Calculated properties

Compound, Theory, Remark, Static dielectric constant ε_0
amorphous 64.2HfO₂·16.4Ta₂O₅·9.4Al₂O₃·10.1ZrO₂, r2SCAN meta-GGA, a learned potential made the glass, 17.349
amorphous Zr90Ta10 oxide, r2SCAN meta-GGA, a learned potential made the glass, 22.663
amorphous 48.8ZnO·19In₂O₃·32.1SiO₂, r2SCAN meta-GGA, a learned potential made the glass, 10.887
amorphous Si87La13 oxide, r2SCAN meta-GGA, a learned potential made the glass, 5.852
a-Ge₂₂Sb₂₀Te₃₃Se₂₅, r2SCAN meta-GGA, a learned potential made the glass, 30.837
amorphous 47.1Al₂O₃·42.6ZnO·10.3CaO, r2SCAN meta-GGA, a learned potential made the glass, 10.044
amorphous 85.2In₂O₃·14.8ZnO, r2SCAN meta-GGA, a learned potential made the glass, 15.342
amorphous 50.4In₂O₃·27.1ZnO·22.6SnO₂, r2SCAN meta-GGA, a learned potential made the glass, 15.742
amorphous 8.7Ta₂O₅·13TiO₂·78.3TeO₂, r2SCAN meta-GGA, a learned potential made the glass, 26.890
a-Si₀.₇₄Al₀.₁₈B₀.₀₈O₀.₇₈₄N₀.₇₂₄, r2SCAN meta-GGA, a learned potential made the glass, 6.636
a-Ge₁₅Te₈₅, r2SCAN+rVV10, a learned potential made the glass, 39.5
a-Sn₁₄Ge₂₈Se₅₈, r2SCAN meta-GGA, a learned potential made the glass, 19.537